harmonic transition-state theory on r²SCAN+rVV10//rev-vdW-DF2 run on SiBrI₃(ads) → SiBrI₂(ads) + I(ads) on Si-terminated Mo₃Si(110) (remark: the same calculation in rev-vdW-DF2 missed its lab check on barriers; the barrier may be too low, as DFT didn't follow the whole path; it probably has a faster way to split) finished: log10(kf/s⁻¹) at 200 °C = 10.6, log10(kf/s⁻¹) at 300 °C = 10.9, log10(kf/s⁻¹) at 400 °C = 11.2, log10 of the backward rate constant in site⁻¹ s⁻¹ at 300 °C and unit coverages = 5.6, log10 of the reaction probability per gas-surface collision at 300 °C = 0.0
LC-ωPBE-D3(BJ)/SMD//B3LYP-D4 run on In–N bond scission in In(OH)₂(H₂O)-NH₂, a molecular model of InN, via acidic hydrolysis with H₃O⁺ in water, microsolvated by 3 additional H2O, c(etchant) = 1 mol/L, bond hydrolysis (remark: this method missed its lab check; includes the metal's uptake of water; the metal may hold too few waters) finished: G_rel of the reactant complex (RC) at 25 °C, with the infinitely separated reactants set to zero = -35.5 kJ/mol, relative Gibbs free energy of the In–N cleavage TS at 25 °C (separated reactants = 0) = 18.9 kJ/mol, G_rel of the product complex (25 °C, reference: infinitely separated reactants) = -19.0 kJ/mol
CCSD(T)//PBE0-D3(BJ) run on gas-phase reaction BiH2(NMe2) → BiH2 + NMe2 (remark: not checked against measurements) finished: BDE_298 = 170.5 kJ/mol
r²SCAN ΔSCF on r²SCAN+rVV10 geometries run on α-cristobalite SiO2(101) with 4.9 single silanols per nm², C atom (in C6H17HfN2O; bonded to 2 H, N and C; one of 2 alike) of the adsorbed product of the step O-Hf(NEtMe)3* + H2O → O-Hf(NEtMe)2(OH)* + HNEtMe (earlier: Hf(NEtMe)4 binds at O-H and loses NEtMe as HNEtMe), coverage 0.61 per nm² (remark: its lab check passed, but had no case like this; the product may have lower forms) finished: binding energy Eb of the carbon 1s level with respect to the vacuum level of the surface without adsorbates (calibrated to one measured line) = 290.58 eV
a collision-limit estimate on r²SCAN-D4//PBE0-D3(BJ) with Lindemann falloff run on the gas-phase reaction cyclo[C(CH(CH3)2)CH2CH2CH(CH3)CH2CH] → cyclo[C(CH(CH3)2)CH2CH2CH(CH3)CHCH] + H (remark: not checked against measurements) finished: upper-limit log10 k (k in s⁻¹) at 300 °C with 100 Pa of N₂ as bath gas = -12.3
r2SCAN meta-GGA run on gold (Fm3̄m), freestanding [100]-oriented nanowire, 1.32 nm in diameter,, 32 atoms per unit cell finished: proportion of bulk bonds up to 3.5 Å long missing from the unrelaxed as-cut structure = 22 %, fraction of undercoordinated atoms in the ideal bulk-cut structure = 62 %
HSE06 (partly with r²SCAN force constants) + T-matrix and Boltzmann transport run on alpha-aluminum oxide, Au-for-Al substitution (Au_Al), defects of charge +2 at 1×10²⁰ cm⁻³, no scattering by free electrons or holes, mean over crystal directions (remark: the same calculation in r2SCAN missed its lab check on dopants that give free carriers; the defect's scattering is probably a little low; may not be converged in the phonon mesh) finished: κph at T = 200 K = 35.4 W/m·K, κph at T = 400 K = 18.5 W/m·K, κph at T = 600 K = 13.1 W/m·K
r²SCAN+rVV10 run on HBr over fluorinated c-In₂O₃(111) (bixbyite, 3.4 F_br per nm²), molecular adsorption, coverage 0.56 nm⁻² (remark: not checked against measurements; at best metastable, as a reacted form is lower in r2SCAN+rVV10) finished: E_slab+ads − E_slab − E_ads,free = -0.53 eV